Crystal & Case & Method & Remark & Result \\
\hline
tetragonal (P42/nmc) phase of ZrO$_{2}$ doped with Gd on 18.8% of cation sites, with 4.69% of the O sites vacant for charge compensation & zero pressure, one Zr$_{26}$Gd$_{6}$O$_{61}$ SQS & PBEsol & the same calculation in r2SCAN+rVV10 missed its lab check; the tetragonal cell is distorted, and is tetragonal only on average; nearer to cubic than to tetragonal & mean static dielectric constant at fixed strain 36.9; lowest principal static κ at fixed strain 34.4; median principal value of the static relative permittivity tensor, constant strain 37.0; largest principal static ε$_{r}$ at constant strain 39.4 \\
tetragonal (P42/nmc) phase of ZrO$_{2}$ doped with Mg on 3.12% of cation sites, with 1.56% of the O sites vacant for charge compensation & in-plane cell vectors of the polar phase's (111) plane scaled by 0% biaxial strain, own orientation of lowest energy, one special quasi-random Zr$_{31}$MgO$_{63}$ cell & r2SCAN+rVV10 & this method missed its lab check & mean static dielectric constant at fixed strain 46.3; strain-clamped static relative permittivity normal to the film, c axis at about 55° to the normal 45.5; lowest principal static κ at fixed strain 19.1; median principal value of the static relative permittivity tensor, constant strain 58.9; largest principal static ε$_{r}$ at constant strain 60.9 \\
polar orthorhombic (Pca21) HfO2 with In on 6.25% of the cation sites and compensating vacancies on 1.56% of the O sites & (001) film at 0% biaxial strain, one quasi-random Hf30In2O63 cell & r2SCAN+rVV10 & not checked against measurements & mean static dielectric constant at fixed strain 20.6; ε$_{⊥}$ (static, normal to the film plane, fixed strain) 21.5; ⟨ε$_{∞}$⟩ 4.69; ε$_{aa}$(0) at fixed strain, a being the long axis 18.3; ε$_{22}$(0), electronic plus ionic, at fixed strain 22.0; ε$_{cc}$(0) at fixed strain, c being the polar axis 21.5 \\
rutile TiO2 with 2 Y for Ti and 1 O vacancy in 8 formula units & lowest arrangement found, (110) film clamped to the lattice of MoO2, space group C2, the ideal rutile cell's axes a ≤ b, single domain at 0 K and fixed strain & LDA & the same calculation in r2SCAN+rVV10 missed its lab check; the rutile cell is partly reconstructed; functionals give different space groups; for one orientation of the dopants; undoped rutile TiO2 comes out much too soft & orientationally averaged static dielectric constant 36.0; out-of-plane static κ 10.1; static dielectric constant along a 41.6; total (electronic + ionic) dielectric constant along b 41.6; static k value in the c direction 24.8 \\
tetragonal (P42/nmc) phase of HfO$_{2}$ doped with Gd on 6.25% of cation sites, with 1.56% of the O sites vacant for charge compensation & in-plane cell vectors of the polar phase's (111) plane scaled by +1% biaxial strain, own orientation of lowest energy, one special quasi-random Hf$_{30}$Gd$_{2}$O$_{63}$ cell & r2SCAN+rVV10 & this method missed its lab check; the tetragonal cell is distorted, and is tetragonal only on average & mean static dielectric constant at fixed strain 31.8; strain-clamped static relative permittivity normal to the film, c axis at about 55° to the normal 27.3; lowest principal static κ at fixed strain 19.5; median principal value of the static relative permittivity tensor, constant strain 32.2; largest principal static ε$_{r}$ at constant strain 43.7 \\
perovskite-type BaTiO$_{3}$ & (111) film at +2% biaxial strain, space group Cm, pseudocubic axes a ≤ b ≤ c, single domain at 0 K and fixed strain & r2SCAN+rVV10 with PBEsol's Born charges and ε∞ & this method missed its lab check; the cell is polar, so this may be a frozen ferroelectric's response & orientationally averaged static dielectric constant 33.3; out-of-plane static κ 34.4; static dielectric constant along a 33.5; total (electronic + ionic) dielectric constant along b 33.2; static k value in the c direction 33.3 \\
monoclinic P21/c Hf$_{0.5}$Zr$_{0.5}$O$_{2}$ with 9.38% cation-site Mn doping and 4.69% of O sites vacant for charge compensation & zero pressure, one Zr$_{15}$Hf$_{14}$Mn$_{3}$O$_{61}$ SQS & HSE06 & - & mean static dielectric constant at fixed strain 17.6; lowest principal static κ at fixed strain 15.5; median principal value of the static relative permittivity tensor, constant strain 18.4; largest principal static ε$_{r}$ at constant strain 18.9 \\
anatase TiO2 with 1 Zn for Ti and 1 O vacancy in 16 formula units & lowest arrangement found, stress-free, space group Pm, the ideal anatase cell's axes a ≤ b, single domain at 0 K and fixed strain & LDA & the same calculation in r2SCAN+rVV10 missed its lab check; the cell is polar, so this may be a frozen ferroelectric's response & orientationally averaged static dielectric constant 39.4; static dielectric constant along a 45.1; total (electronic + ionic) dielectric constant along b 49.1; static k value in the c direction 24.0 \\
polar orthorhombic (Pca21) HfO2 with Al on 12.5% of the cation sites and compensating vacancies on 3.12% of the O sites & stress-free, one quasi-random Hf28Al4O62 cell & r2SCAN+rVV10 & a more distorted form of the stress-free polar phase is lower & mean static dielectric constant at fixed strain 23.3; ε$_{aa}$(0) at fixed strain, a being the long axis 18.6; ε$_{22}$(0), electronic plus ionic, at fixed strain 23.9; ε$_{cc}$(0) at fixed strain, c being the polar axis 27.4 \\
tetragonal (P42/nmc) Hf0.5Zr0.5O2 with Ba on 3.12% of the cation sites and compensating vacancies on 1.56% of the O sites & clamped to the polar phase's (111) plane at -3% biaxial strain, in its own lowest orientation, one quasi-random Zr16Hf15BaO63 cell & r2SCAN & the same calculation in r2SCAN+rVV10 missed its lab check; the tetragonal cell is distorted, and is tetragonal only on average & mean static dielectric constant at fixed strain 31.4; strain-clamped static relative permittivity normal to the film, c axis at about 55° to the normal 39.7; lowest principal static κ at fixed strain 17.5; median principal value of the static relative permittivity tensor, constant strain 29.4; largest principal static ε$_{r}$ at constant strain 47.4 \\
tetragonal (P42/nmc) phase of Hf$_{0.5}$Zr$_{0.5}$O$_{2}$ doped with Sc on 6.25% of cation sites, with 1.56% of the O sites vacant for charge compensation & zero pressure, one Hf$_{15}$Zr$_{15}$Sc$_{2}$O$_{63}$ SQS & r2SCAN+rVV10 & this method missed its lab check; functionals disagree widely & mean static dielectric constant at fixed strain 57.0; lowest principal static κ at fixed strain 19.1; median principal value of the static relative permittivity tensor, constant strain 68.9; largest principal static ε$_{r}$ at constant strain 83.1 \\
Ga- and Nb-codoped o-ZrO$_{2}$ (Pca2₁), Ga at 3.12% and Nb at 3.12% of the cation sublattice & zero pressure, one Zr$_{30}$GaNbO$_{64}$ SQS & LDA & - & mean static dielectric constant at fixed strain 25.4; ε$_{aa}$(0) at fixed strain, a being the long axis 21.6; ε$_{22}$(0), electronic plus ionic, at fixed strain 27.6; ε$_{cc}$(0) at fixed strain, c being the polar axis 26.9 \\